formula & system & theory & smallest H-Ti-H angle [degrees] & largest H-Ti-H angle [degrees] \\
\hline
gaseous Ti(C5Me5)H3⁻ & doublet, anion of: trihydrido(pentamethylcyclopentadienyl)titanium & ωB97X-D3(BJ) & 100 & 110 \\